Calculated properties

| formula | space group | system | method | result |
|---|---|---|---|---|
| CoMo3Sb4O4F36 | P1 | - | r2SCAN+rVV10 | shear modulus 11 GPa; Young's modulus 26 GPa |
| DyAuGe | P63mc | (0001) surface | learned potential, on a structure that it relaxed and DFT didn't | adsorption energy of CO by a learned potential, on a structure that it relaxed and DFT didn't -2.68 eV |